Computed values

- amorphous SiO2 with 4.1 OH per nm², reaction C3H9OSi* + H* → C3H10OSi at a full inhibitor layer of (diethylamino)trimethylsilane (bound by SiMe3(NEt2) + H* → SiC3H9* + C4H11N; 2.8 per nm²), 1.45 nm² cell: transition-state theory on ωB97M-V//r2SCAN+rVV10 (remark: r2SCAN+rVV10 missed its lab check on layers' densities and losses; a lower path may exist; an unconfirmed saddle; one patch of a glass that a learned potential made; the slab has a lower form; with estimated vibrations) Arrhenius activation energy of the forward reaction at 250 °C 1.57 eV, log10 of the first-order rate constant of the forward reaction in s⁻¹ at 250 °C -1.6, base-10 logarithm of the reverse rate coefficient in s⁻¹ at 250 °C 10.8
- a-Si₃N₄ with an areal density of 4.3 per nm² for NH₂ and 4.3 per nm² for NH, reaction C5HF6O2* + H* → Hhfac at a full inhibitor layer of hexafluoroacetylacetone (enol) (bound by Hhfac + NH2* → C5HO2F6* + NH3; 1.7 per nm²), supercell area of 1.16 nm²: transition-state theory on ωB97M-V//r2SCAN+rVV10 (remark: r2SCAN+rVV10 missed its lab check on layers' densities and losses; its edge-sharing tetrahedra may be unusually reactive; one patch of a glass that a learned potential made; the slab has a lower form) Arrhenius activation energy of the forward reaction at 250 °C 3.91 eV, log10 of the first-order rate constant of the forward reaction in s⁻¹ at 250 °C -24.4, base-10 logarithm of the reverse rate coefficient in s⁻¹ at 250 °C 8.8, Arrhenius activation energy for product desorption into the gas phase at 250 °C 0.76 eV, common logarithm of k_des in s⁻¹ for the volatile product at 250 °C 10.2
- a-MoO₃ surface (4.1 OH nm⁻²) representing the native oxide of molybdenum, reaction C2H5O* → C2H4O + H* at a full inhibitor layer of ethanol (bound by EtOH + OH* → C2H5O* + H2O; 3.4 per nm²), supercell area of 1.46 nm²: transition-state theory on HSE06-D3(BJ)//r2SCAN+rVV10 (remark: r2SCAN+rVV10 missed its lab check on layers' densities and losses; an upper limit; from a constrained structure, not a true saddle; one patch of a glass that a learned potential made; with estimated vibrations) Arrhenius activation energy of the forward reaction at 250 °C 1.18 eV, log10 of the first-order rate constant of the forward reaction in s⁻¹ at 250 °C 2.1
- OH-terminated amorphous TiO₂ (4.1 OH nm⁻²), reaction C6H11O* + H* → C6H12O at a full inhibitor layer of 3-hexyne (bound by hexyne + H* → C6H11*; 2.7 per nm²), supercell area of 1.46 nm²: transition-state theory on rev-vdW-DF2//r2SCAN+rVV10 (remark: r2SCAN+rVV10 missed its lab check on layers' densities and losses; one patch of a glass that a learned potential made) Arrhenius activation energy of the forward reaction at 250 °C 0.69 eV, log10 of the first-order rate constant of the forward reaction in s⁻¹ at 250 °C 6.4, base-10 logarithm of the reverse rate coefficient in s⁻¹ at 250 °C 13.0, Arrhenius activation energy for product desorption into the gas phase at 250 °C 1.14 eV, common logarithm of k_des in s⁻¹ for the volatile product at 250 °C 7.8
- OH-terminated amorphous HfO₂ (6.7 OH nm⁻²), reaction C4H12NOSi* + H* → C4H13NOSi at a full inhibitor layer of bis(dimethylamino)dimethylsilane (bound by SiMe2(NMe2)2 + H* → SiC4H12N* + C2H7N; 1.7 per nm²), supercell area of 1.19 nm²: transition-state theory on r2SCAN+rVV10 (remark: this method missed its lab check on layers' densities and losses; one patch of a glass that a learned potential made) Arrhenius activation energy of the forward reaction at 250 °C 0.94 eV, log10(A/s⁻¹) for the forward reaction at 250 °C 11.3, log10 of the first-order rate constant of the forward reaction in s⁻¹ at 250 °C 2.3, base-10 logarithm of the reverse rate coefficient in s⁻¹ at 250 °C 12.9, Arrhenius activation energy for product desorption into the gas phase at 250 °C 1.58 eV, log10 of the prefactor of desorption of the gaseous product in s⁻¹ at 250 °C 20.2
- OH-terminated amorphous Al₂O₃ (7.2 OH nm⁻²), reaction C3H7O* + H* → iPrOH at a full inhibitor layer of isopropanol (bound by iPrOH + OH* → C3H7O* + H2O; 3.6 per nm²), supercell area of 1.11 nm²: transition-state theory on ωB97M-V//r2SCAN+rVV10 (remark: r2SCAN+rVV10 missed its lab check on layers' densities and losses; one patch of a glass that a learned potential made; the slab has a lower form) Arrhenius activation energy of the forward reaction at 250 °C 0.78 eV, log10 of the first-order rate constant of the forward reaction in s⁻¹ at 250 °C 5.1, base-10 logarithm of the reverse rate coefficient in s⁻¹ at 250 °C 8.7, Arrhenius activation energy for product desorption into the gas phase at 250 °C 0.91 eV, common logarithm of k_des in s⁻¹ for the volatile product at 250 °C 8.8
- amorphous InGaZnO4 with 6.9 OH per nm², reaction C6H6N* + H* → aniline at a full inhibitor layer of aniline (bound by aniline + OH* → C6H6N* + H2O; 4.3 per nm²), 1.16 nm² cell: transition-state theory on HSE06-D3(BJ)//r2SCAN+rVV10 (remark: r2SCAN+rVV10 missed its lab check on layers' densities and losses; one patch of a glass that a learned potential made; the slab has a lower form) Arrhenius activation energy of the forward reaction at 250 °C 1.50 eV, log10 of the first-order rate constant of the forward reaction in s⁻¹ at 250 °C -1.1, base-10 logarithm of the reverse rate coefficient in s⁻¹ at 250 °C 3.7, Arrhenius activation energy for product desorption into the gas phase at 250 °C 0.88 eV, common logarithm of k_des in s⁻¹ for the volatile product at 250 °C 9.7
- OH-terminated amorphous Ta₂O₅ (4.7 OH nm⁻²), reaction C5H13O3Si* + H* → C5H14O3Si at a full inhibitor layer of trimethoxy(propyl)silane (bound by Si(nPr)(OMe)3 + H* → SiC5H13O2* + CH4O; 1.6 per nm²), supercell area of 1.27 nm²: transition-state theory on ωB97M-V//r2SCAN+rVV10 (remark: r2SCAN+rVV10 missed its lab check on layers' densities and losses; a higher saddle may lie on the way; one patch of a glass that a learned potential made; other bonds change too; the slab has a lower form) Arrhenius activation energy of the forward reaction at 250 °C 1.39 eV, log10 of the first-order rate constant of the forward reaction in s⁻¹ at 250 °C -1.2, base-10 logarithm of the reverse rate coefficient in s⁻¹ at 250 °C 3.8
- clean (110) surface of tungsten, reaction C2H5S* → C2H5* + S* at a full inhibitor layer of diethyl sulfide (bound by Et2S → C2H5S* + C2H5*; 2.7 per nm²), supercell area of 1.48 nm²: transition-state theory on r2SCAN+rVV10 (remark: this method missed its lab check on layers' densities and losses) Arrhenius activation energy of the forward reaction at 250 °C 0.20 eV, log10(A/s⁻¹) for the forward reaction at 250 °C 13.2, log10 of the first-order rate constant of the forward reaction in s⁻¹ at 250 °C 11.3, log10 of the forward rate per site in s⁻¹ at 250 °C, ignoring the reverse reaction 11.3
- clean (0001) surface of ruthenium, reaction C2H5O* → C2H4O + H* at a full inhibitor layer of ethanol (bound by EtOH → C2H5O* + ½ H2; 5.7 per nm²), supercell area of 1.57 nm²: transition-state theory on optB88-vdW//r2SCAN+rVV10 (remark: r2SCAN+rVV10 missed its lab check on layers' densities and losses) Arrhenius activation energy of the forward reaction at 250 °C 0.53 eV, log10 of the first-order rate constant of the forward reaction in s⁻¹ at 250 °C 7.9, base-10 logarithm of the reverse rate coefficient in s⁻¹ at 250 °C 7.7, Arrhenius activation energy for product desorption into the gas phase at 250 °C 1.12 eV, common logarithm of k_des in s⁻¹ for the volatile product at 250 °C 7.6
- amorphous WO3 with 4.1 OH per nm² (a model of tungsten's native oxide), reaction C2H5O* + H* → EtOH at a full inhibitor layer of ethanol (bound by EtOH + OH* → C2H5O* + H2O; 3.4 per nm²), 1.46 nm² cell: transition-state theory on HSE06-D3(BJ)//r2SCAN+rVV10 (remark: r2SCAN+rVV10 missed its lab check on layers' densities and losses; may be too low, as electrons probably enter the slab's coarsely sampled conduction band; one patch of a glass that a learned potential made) Arrhenius activation energy of the forward reaction at 250 °C 0.20 eV, log10 of the first-order rate constant of the forward reaction in s⁻¹ at 250 °C 11.0, Arrhenius activation energy for product desorption into the gas phase at 250 °C 1.71 eV, common logarithm of k_des in s⁻¹ for the volatile product at 250 °C 2.0
- bare Mo(110), reaction C2H5S* → C2H4 + SH* at a full inhibitor layer of ethanethiol (bound by EtSH → C2H5S* + ½ H2; 5.9 per nm²), 1.54 nm² cell: transition-state theory on r2SCAN+rVV10 (remark: this method missed its lab check on layers' densities and losses; with estimated vibrations) Arrhenius activation energy of the forward reaction at 250 °C 1.30 eV, log10(A/s⁻¹) for the forward reaction at 250 °C 13.3, log10 of the first-order rate constant of the forward reaction in s⁻¹ at 250 °C 0.8, base-10 logarithm of the reverse rate coefficient in s⁻¹ at 250 °C 11.7